Calculated properties

According to rev-vdW-DF2, CH3CHC on Si/Ti-terminated Ti5Si3(0001) (remark: the program warned about an electronic state) has a shortest interfacial C–Ti bond, adsorbate C to surface Ti of 2.00 Å, a shortest interfacial C–Si bond, adsorbate C to surface Si of 2.03 Å, a d_max(C-C) within the adsorbate of 1.50 Å and a longest intra-adsorbate C-H bond length of 1.13 Å.

According to vdW-DF2, CO2 adsorbate on the clean (0001) surface of titanium (coverage 0.84 per nm², intact) has a closest bonding distance of adsorbate C to surface Ti of 2.15 Å.